RPBE ΔSCF on r2SCAN+rVV10 geometries gives a surface Cu atom (bonded to 9 Cu, and to Br of the adsorbate; level with the adsorbate-free surface's top heavy atom; one of 10 alike) beside reacted GeBr4 (split into Br2Ge (on Cu) and 2 × Br (on Cu)) on bare Cu(111) (coverage 1.14 per nm²) (remark: its lab check passed, but had no case like this; other products may be lower) a Cu 2p3/2 core-level binding energy (CLBE, Fermi-level reference, aligned to one measured peak) of 932.63 eV and a ΔE_B(Cu 2p3/2) relative to the substrate line of -0.18 eV.